According to PBEsol, GaInTl2Se4 in I-42m has a longitudinal acoustic velocity (polycrystalline average) of 2.669 km s⁻¹, an isotropic aggregate VS of 1.438 km s⁻¹ and an elastic-constant Debye temperature TD of 160.8 K.
According to PW91, B2 cobalt aluminide in Pm-3m (pressure: 10 GPa) has a density of states N(E) averaged over approximately EF ± 0.2 eV of 0.404 states/eV per atom and an average electron speed at the Fermi level of 3.288 10⁵ m/s.
According to PBEsol, GaPt5P in P4/mmm has a cell volume per atom of 14.9 Å³/atom.
At the PBEsol level, Ca2N (dicalcium nitride) in R-3m shows a bulk resistivity × MFP, basal plane of 21.93 10⁻¹⁶ Ω m² and a (ρλ)_c of 248.1 10⁻¹⁶ Ω m².